Computed values

PBEsol ΔSCF on HSE06 geometries predicts that an O atom (bonded to 3 Al at 1.77 to 1.84 Å; 1.1 Å into the amorphous Al2O3 from the interface at the N face (000-1) of GaN) in a stack of Al$_2$O$_3$/GaN(0001) (remark: atoms' shifts narrowly missed their lab check; one small model of the interface; the glass has partly ordered) has a core-level shift (CLS) of O 1s from its mean binding energy at interior sites of the amorphous Al$_2$O$_3$ of 0.17 eV, an initial-state (IS) term of the O 1s core-level shift (CLS) with the mean line inside the amorphous Al$_2$O$_3$ taken as zero of 0.42 eV and a final-state contribution to the O 1s core-level shift relative to the mean line inside the amorphous Al$_2$O$_3$ of -0.25 eV. PBEsol ΔSCF on r2SCAN+rVV10 geometries gives an O atom (in C4H10AlO; bonded to C and Al, and to 2 Mo of the surface) of reacted AlMe2(OiPr) (split into C4H10AlO (on Mo) and CH3 (on Mo)) on uncovered (110) face of molybdenum (0.89 nm⁻² coverage) (remark: not checked against measurements; other products may be lower) a core-level O 1s binding-energy shift (relative to O bonded to C and Al in gaseous AlMe2(OiPr), after adding the adsorbate-free surface's work function) of 0.06 eV. HSE06 ΔSCF on r2SCAN geometries gives an O atom (neighbours Zn at 1.90 Å (which has 3 O), Zn at 1.90 Å (3 O), Zn at 1.95 Å (4 O); 2.81 Å from the defect) at an O vacancy holding one H (charge +1; as H on metal; the missing O was bonded to 1 In and 2 Zn; nearest metals In at 1.9 Å, Zn at 2.2 Å, Zn at 2.3 Å, Zn at 3.3 Å and In at 4.1 Å) in amorphous InGaZnO4 of low density (5.24 g/cm³) (remark: not checked against measurements; a learned potential made the glass; includes a lasting rearrangement of the glass; without the cell's charged background, about 0.2 eV higher per unit of positive charge) a XPS chemical shift ΔE$_b$ of the O 1s level relative to its mean in the defect-free film of -0.36 eV. PBEsol ΔSCF on HSE06 geometries predicts that an O atom (bonded to 3 Al at 1.72 to 1.89 Å; 1.2 Å into the amorphous Al2O3 from the interface) in a stack of Al$_2$O$_3$/In$_{0.5}$Ga$_{0.5}$As(110) (remark: atoms' shifts narrowly missed their lab check; one small model of the interface; the alloy is an ordered stand-in) has a core-level shift (CLS) of O 1s from its mean binding energy at interior sites of the amorphous Al$_2$O$_3$ of -0.56 eV, an initial-state (IS) term of the O 1s core-level shift (CLS) with the mean line inside the amorphous Al$_2$O$_3$ taken as zero of -0.24 eV and a final-state contribution to the O 1s core-level shift relative to the mean line inside the amorphous Al$_2$O$_3$ of -0.32 eV. HSE06 ΔSCF on r2SCAN geometries gives an O atom (of a hydroxyl; neighbours Ga at 1.86 Å (which has 4 O), In at 2.11 Å (5 O); H at 0.994 Å; 0.99 Å from the defect) at interstitial H (charge -1; as a hydroxyl; nearest metals Ga at 2.4 Å, In at 2.4 Å, Ga at 2.6 Å, Ga at 2.7 Å and Ga at 3.3 Å) in amorphous In-Ga-Zn-O (In:Ga:Zn = 1:4:1) (remark: a learned potential made the glass; metals trap two of the electrons, and in HSE06 such forms are almost never as stable as charge +1; includes a lasting rearrangement of the glass; without the cell's charged background, about 0.2 eV higher per unit of positive charge) a XPS chemical shift ΔE$_b$ of the O 1s level relative to its mean in the defect-free film of 1.41 eV. PBEsol ΔSCF on HSE06 geometries gives an O atom (bonded to 2 Si at 1.62 Å with an angle of 169°; 5.1 Å into the amorphous SiO2 from the interface) in a stack of SiO2 on diamond(111) (remark: atoms' shifts narrowly missed their lab check; one small model of the interface) a core-level shift (CLS) of O 1s from its mean binding energy at interior sites of the amorphous SiO$_2$ of 0.13 eV, an initial-state (IS) term of the O 1s core-level shift (CLS) with the mean line inside the amorphous SiO$_2$ taken as zero of 0.16 eV and a final-state contribution to the O 1s core-level shift relative to the mean line inside the amorphous SiO$_2$ of -0.03 eV. RPBE ΔSCF on r2SCAN+rVV10 geometries predicts that an O atom (bonded to O, and to Ru of the surface) of intact adsorbed O3 on Ru(0001)-(2×2) with 0.25 ML of O in hcp sites (0.99 nm⁻² coverage) (remark: not checked against measurements; at best metastable, as a reacted form is lower) has a ΔE$_B$(O 1s) vs. O bonded to O in O$_3$(g), Φ of the adsorbate-free surface added of -5.63 eV. PBEsol ΔSCF on HSE06 geometries gives an O atom (bonded to 3 In at 2.07 to 2.18 Å; 2.2 Å from the defect's centre; 4.3 Å into the amorphous InGaZnO4 from the interface) at an O vacancy (charge +2; 5.2 Å into the amorphous InGaZnO4 from the interface) in a stack of amorphous InGaZnO$_4$ with an amorphous HfO$_2$ overlayer (remark: atoms' shifts narrowly missed their lab check; one small model of the interface; includes a wider rearrangement of the stack; atoms move off their sites) a XPS binding-energy shift of O 1s from the same atom's defect-free value of 0.27 eV, an initial-state term of ΔE$_B$(O 1s) relative to the same atom in the defect-free model of 0.39 eV and a final-state contribution to the O 1s core-level shift relative to the same atom without the defect of -0.12 eV. HSE06 ΔSCF on r2SCAN geometries predicts that an O atom (neighbours Zn at 1.93 Å (which has 4 O), Zn at 2.03 Å (4 O), Zn at 2.05 Å (4 O), In at 2.22 Å (6 O)) in a-InZnO (In:Zn = 2:1) (defect-free quenched configuration #1) (remark: not checked against measurements; a learned potential made the glass) has a XPS chemical shift ΔE$_b$ of the O 1s level relative to its mean in the defect-free film of 0.00 eV. PBEsol ΔSCF on r2SCAN geometries predicts that the H$_\text{i}$–H$_\text{i}$ center in corundum (alumina) (charge 0, atom: O with 4 Al at 1.87 to 2.01 Å, 1.8 Å from the defect) (remark: such values missed their lab check) has an O 1s core-level binding energy shift from the defect-free crystal of -0.06 eV. PBEsol ΔSCF on r2SCAN geometries gives In on Hf's site next to interstitial H in monoclinic HfO2 in P21/c (charge 0, atom: O with 2 Hf at 2.01 to 2.03 Å and 1 In at 2.23 Å, 2.2 Å from the defect) (remark: such values missed their lab check) an O 1s BE shift referenced to the same crystallographic site in the pristine host of -0.33 eV and an O 1s BE shift referenced to the mean over O sites in the pristine host of -0.56 eV. PBEsol ΔSCF on r2SCAN geometries gives an O atom (bonded to 3 Hf at 2.06 to 2.25 Å and 1 La at 2.38 Å; bonded to the added La; 4.4 Å into the monoclinic HfO2(010) from the electrode's outer plane) at La on Hf's site (2.8 Å into the monoclinic HfO2(010) from the electrode's outer plane) in a stack of (010)-oriented monoclinic HfO$_2$ between two (001)-oriented TiN electrodes (remark: atoms' shifts narrowly missed their lab check; one small model of the interface; the stack has a lower, rebuilt form; the shift's zero is unsure by a few tenths of an eV) an O 1s core-level shift relative to the mean binding energy 3 to 5.5 Å from the metal in defect-free monoclinic HfO$_2$(010) of -0.05 eV, an initial-state term of ΔE$_B$(O 1s) relative to the mean E$_B$ at 3–5.5 Å from the metal in defect-free monoclinic HfO$_2$(010) of -0.15 eV and a total minus initial-state O 1s binding-energy shift, both referenced to the average 3–5.5 Å from the metal in monoclinic HfO$_2$(010) without the defect of 0.10 eV. r2SCAN ΔSCF on HSE06 geometries predicts that an O atom (bonded to 2 Al at 1.87 to 1.93 Å, 1 Zr at 2.20 Å and 1 Hf at 2.22 Å; 0.4 Å into the orthorhombic Hf0.5Zr0.5O2 from the interface) in a stack of o-Hf$_{0.5}$Zr$_{0.5}$O$_2$(100)/a-Al$_2$O$_3$ heterostructure (remark: atoms' shifts narrowly missed their lab check; one small model of the interface; the alloy is an ordered stand-in) has a ΔBE(O 1s) vs. the o-Hf$_{0.5}$Zr$_{0.5}$O$_2$ interior mean of 0.52 eV. PBEsol ΔSCF on r2SCAN+rVV10 geometries predicts that an O atom (in C2F3O; bonded to C, and to Si of the surface) of reacted CF3COOH (split into OH (on Si) and C2F3O (on Ni and Si)) on clean NiSi(010) surface (indexed in Pnma with b as the shortest axis) (0.89 nm⁻² coverage) (remark: not checked against measurements; the thin slab distorts; the surface is metastable, as it has a lower form; other products may be lower) has an O 1s binding energy plus the adsorbate-free surface's work function minus the 1s binding energy of O bonded to C in gaseous CF$_3$COOH of -3.29 eV. HSE06 ΔSCF gives an O atom (bonded to 3 Al at 1.77 to 2.09 Å; 0.4 Å into the amorphous Al2O3 from the interface) in a stack of amorphous In$_3$GaZn$_2$O$_8$ with an amorphous Al$_2$O$_3$ overlayer (remark: atoms' shifts narrowly missed their lab check; one small model of the interface; includes this model's interface dipole) a core-level shift (CLS) of O 1s from its mean binding energy at interior sites of the amorphous In$_3$GaZn$_2$O$_8$ of 0.90 eV. r2SCAN ΔSCF on HSE06 geometries predicts that an O atom (bonded to 2 Si at 1.62 to 1.72 Å with an angle of 144°; 3.4 Å from the defect's centre; 1.2 Å into the amorphous SiO2 from the Si/SiO2 interface at the channel's lower face) at a Si dangling bond (backed by three Si) (charge -1; 0.2 Å into the Si from the Si/SiO2 interface at the channel's lower face) in a stack of HfO$_2$/nitrided-SiO$_2$ gate stack on Si(001) (remark: atoms' shifts narrowly missed their lab check; one small model of the interface) has an O 1s XPS chemical shift from the mean line inside the amorphous SiO$_2$ on the top face of the channel in the defect-free stack of -0.72 eV. HSE06 ΔSCF on r2SCAN geometries gives an O atom (neighbours Zn at 1.92 Å (which has 4 O), Zn at 1.95 Å (4 O), In at 2.15 Å (6 O), Ga at 2.19 Å (5 O); 3.09 Å from the defect) at an O vacancy holding one H (charge +1; as H on metal; the missing O was bonded to 1 Ga and 2 Zn; nearest metals Ga at 1.9 Å, Zn at 2.0 Å, Zn at 2.8 Å, Zn at 3.0 Å and Zn at 3.3 Å) in amorphous In-Ga-Zn-O (In:Ga:Zn = 2:1:1) (remark: not checked against measurements; a learned potential made the glass; without the cell's charged background, about 0.2 eV higher per unit of positive charge) a XPS chemical shift ΔE$_b$ of the O 1s level relative to its mean in the defect-free film of -0.22 eV. r2SCAN ΔSCF on HSE06 geometries gives an O atom (bonded to 3 Hf at 2.02 to 2.52 Å; 1.5 Å into the amorphous HfO2 from the interface) in a stack of HfO2 on Ga-terminated GaAs(001) (remark: atoms' shifts narrowly missed their lab check; one small model of the interface) a core-level shift (CLS) of O 1s from its mean binding energy at interior sites of the amorphous HfO$_2$ of -0.26 eV. HSE06 ΔSCF on r2SCAN geometries gives an O atom (neighbours Ga at 1.87 Å (which has 4 O), Ga at 1.89 Å (4 O), Ga at 1.90 Å (5 O); 2.65 Å from the defect) at an O vacancy (charge 0; the missing O was bonded to 3 Ga; nearest metals Ga at 1.5 Å, Ga at 1.6 Å, Ga at 2.5 Å, Ga at 3.3 Å and Ga at 3.3 Å) in non-crystalline Ga$_2$O$_3$ (remark: not checked against measurements; a learned potential made the glass) a XPS chemical shift ΔE$_b$ of the O 1s level relative to its mean in the defect-free film of 0.55 eV. HSE06 ΔSCF on r2SCAN+rVV10 geometries predicts that an O atom (in C12H27HfO3; bonded to C and Hf; accepting an H bond from N; one of 3 alike) of the adsorbed product of the step N-H* + Hf(OtBu)4 → N-Hf(OtBu)3* + tBuOH on NH$_2$- and NH-covered beta-phase Si$_3$N$_4$(0001) (6.0 and 6.0 per nm², respectively) (0.67 nm⁻² coverage) (remark: not checked against measurements; the product may have lower forms) has a core-level O 1s binding-energy shift (relative to O bonded to C and Hf in gaseous Hf(OtBu)4) of -1.34 eV. HSE06 ΔSCF on r2SCAN geometries gives the S$_\text{O}$–H$_\text{i}$ center in wurtzite zinc oxide in P6$_3$mc (charge +1, atom: O with 1 H at 0.98 Å and 3 Zn at 2.03 to 2.07 Å, 1.0 Å from the defect) (remark: such values missed their lab check) an O 1s core-level binding energy shift from the defect-free crystal of 2.18 eV. r2SCAN ΔSCF on HSE06 geometries gives an O atom (bonded to 2 Ga at 1.79 to 2.01 Å and 1 In at 2.14 Å; 3.7 Å from the defect's centre; 2.4 Å into the amorphous InGa3Zn2O8 from the interface) at an O vacancy (charge 0; 4.1 Å into the amorphous InGa3Zn2O8 from the interface) in a stack of amorphous InGa$_3$Zn$_2$O$_8$ with an amorphous HfO$_2$ overlayer (remark: atoms' shifts narrowly missed their lab check; one small model of the interface; includes a wider rearrangement of the stack) a XPS binding-energy shift of O 1s from the same atom's defect-free value of -0.40 eV. LAK ΔSCF on r2SCAN geometries predicts that an O atom (neighbours In at 2.07 Å (which has 5 O), In at 2.08 Å (6 O), In at 2.10 Å (5 O); 2.94 Å from the defect) at an O vacancy (charge +2; the missing O was bonded to 3 In; nearest metals In at 2.4 Å, In at 2.6 Å, In at 2.8 Å, In at 3.8 Å and In at 3.9 Å) in non-crystalline In$_2$O$_3$ (remark: not checked against measurements; a learned potential made the glass; without the cell's charged background, about 0.2 eV higher per unit of positive charge) has a XPS chemical shift ΔE$_b$ of the O 1s level relative to its mean in the defect-free film of 0.05 eV. HSE06 ΔSCF on r2SCAN geometries gives an O atom (neighbours Ga at 1.92 Å (which has 5 O), In at 2.25 Å (5 O), In at 2.27 Å (5 O), In at 2.43 Å (6 O), In at 2.51 Å (6 O); 2.55 Å from the defect) at interstitial H (charge -1; as H on metal; nearest metals In at 2.1 Å, In at 2.2 Å, In at 2.2 Å, In at 2.9 Å and Zn at 2.9 Å) in amorphous In-Ga-Zn-O (In:Ga:Zn = 5:1:6) (remark: not checked against measurements; a learned potential made the glass; usually not the lowest form at this charge; without the cell's charged background, about 0.2 eV higher per unit of positive charge) a XPS chemical shift ΔE$_b$ of the O 1s level relative to its mean in the defect-free film of -0.24 eV. HSE06 ΔSCF on r2SCAN geometries predicts that an O atom (neighbours Ga at 2.00 Å (which has 5 O), In at 2.06 Å (6 O), In at 2.11 Å (6 O), In at 2.20 Å (6 O)) in amorphous In-Ga-Zn-O (In:Ga:Zn = 3:2:1) (defect-free quenched configuration #2) (remark: not checked against measurements; a learned potential made the glass) has a XPS chemical shift ΔE$_b$ of the O 1s level relative to its mean in the defect-free film of 0.15 eV. r2SCAN ΔSCF gives an O atom (neighbours Zn at 2.00 Å (which has 4 O), Zn at 2.03 Å (4 O), Zn at 2.07 Å (4 O), In at 2.21 Å (6 O); 3.42 Å from the defect) at an O vacancy holding one H (charge +1; as H on metal; the missing O was bonded to 1 In and 3 Zn; nearest metals Zn at 1.9 Å, In at 1.9 Å, Zn at 2.1 Å, Zn at 2.6 Å and Zn at 3.3 Å) in a-InZnO (In:Zn = 1:1) (remark: not checked against measurements; a learned potential made the glass; without the cell's charged background, about 0.2 eV higher per unit of positive charge) a XPS chemical shift ΔE$_b$ of the O 1s level relative to its mean in the defect-free film of 0.21 eV. HSE06 ΔSCF on r2SCAN geometries predicts that an O atom (of a hydroxyl; neighbours In at 2.08 Å (which has 5 O), In at 2.10 Å (6 O); H at 1.013 Å; 1.01 Å from the defect) at interstitial H (charge -1; as a hydroxyl; nearest metals In at 2.6 Å, In at 2.7 Å, In at 2.8 Å, In at 2.8 Å and Zn at 3.1 Å) in amorphous In-Ga-Zn-O (In:Ga:Zn = 4:2:3) (remark: a learned potential made the glass; it may ionize in a larger cell; metals trap two of the electrons, and in HSE06 such forms are almost never as stable as charge +1; includes a lasting rearrangement of the glass; without the cell's charged background, about 0.2 eV higher per unit of positive charge) has a XPS chemical shift ΔE$_b$ of the O 1s level relative to its mean in the defect-free film of 0.63 eV. PBEsol ΔSCF on HSE06 geometries predicts that an O atom (bonded to 1 Si at 1.60 Å and 1 In at 2.01 Å with an angle of 136°; 1.5 Å from the defect's centre; 1.1 Å into the amorphous SiO2 from the interface) at interstitial H (charge +1; at the interface) in a stack of amorphous SiO2 on amorphous InGaZnO4 (remark: atoms' shifts narrowly missed their lab check; one small model of the interface; includes a wider rearrangement of the stack; includes this model's interface dipole) has an O 1s CLS vs. mean BE inside defect-free a-InGaZnO$_4$ of 0.95 eV, an initial-state term of the O 1s XPS chemical shift, measured from the mean peak position within the amorphous InGaZnO$_4$ layer of the model without the defect of -0.11 eV and a core-hole screening part of the oxygen 1s XPS peak shift from the mean position inside the defect-free amorphous InGaZnO$_4$ layer of 1.06 eV. r2SCAN ΔSCF on HSE06 geometries gives an O atom (bonded to 2 Si at 1.62 to 1.64 Å with an angle of 123°; 0.4 Å from the defect's centre; 1.4 Å into the amorphous Si4O5N2 from the interface) at an N vacancy (charge 0; spin moment 1 μB; 1.0 Å into the amorphous Si4O5N2 from the interface) in a stack of Si$_4$O$_5$N$_2$/Si(001) interface (remark: atoms' shifts narrowly missed their lab check; one small model of the interface; the mean of any spin-split line; atoms move off their sites) an O 1s CLS vs. mean BE inside defect-free a-Si$_4$O$_5$N$_2$ of -0.35 eV. LAK ΔSCF on r2SCAN geometries gives an O atom (of a hydroxyl; neighbours In at 2.14 Å (which has 5 O), In at 2.21 Å (5 O), In at 2.54 Å (6 O); H at 1.002 Å; 1.0 Å from the defect) at interstitial H (charge -1; as a hydroxyl; nearest metals In at 2.4 Å, In at 2.5 Å, In at 2.6 Å, Ga at 2.9 Å and In at 2.9 Å) in a-InGaO (In:Ga = 3:1) (remark: a learned potential made the glass; it may ionize in a larger cell; metals trap two of the electrons, and in HSE06 such forms are almost never as stable as charge +1; without the cell's charged background, about 0.2 eV higher per unit of positive charge) a XPS chemical shift ΔE$_b$ of the O 1s level relative to its mean in the defect-free film of 0.90 eV. r2SCAN ΔSCF predicts that an O atom (of a hydroxyl; neighbours Zn at 2.23 Å (which has 4 O), Zn at 2.28 Å (5 O), In at 2.35 Å (6 O), In at 2.44 Å (6 O); H at 0.974 Å; 0.97 Å from the defect) at interstitial H (charge -1; as a hydroxyl; nearest metals Zn at 2.5 Å, Zn at 2.6 Å, In at 2.7 Å, In at 2.9 Å and Zn at 2.9 Å) in amorphous In-Ga-Zn-O (In:Ga:Zn = 2:1:3) (remark: a learned potential made the glass; it may ionize in a larger cell; metals trap two of the electrons, and in HSE06 such forms are almost never as stable as charge +1; without the cell's charged background, about 0.2 eV higher per unit of positive charge) has a XPS chemical shift ΔE$_b$ of the O 1s level relative to its mean in the defect-free film of 1.30 eV. HSE06 ΔSCF gives an O atom (bonded to 1 Si at 1.61 Å and 1 Zr at 2.04 Å with an angle of 157°; 0.9 Å into the amorphous SiO2 from the SiO2/Hf0.5Zr0.5O2 interface nearest the channel's upper face) in a stack of (001) silicon with Hf$_{0.5}$Zr$_{0.5}$O$_2$ over an interlayer of SiO$_2$ (remark: atoms' shifts narrowly missed their lab check; one small model of the interface) an O 1s binding energy minus its mean inside the amorphous SiO$_2$ on the top side of the channel of -1.14 eV.